Computed values

crystal, symmetry, system, functional, d_Ga–C (4 nearest C) [Å], Ga–C stretching force constant for the 4 nearest C neighbors [eV/Å²]
C, Fd-3m, "Ga on C's site, charge -1", PBEsol, 1.77, 26.1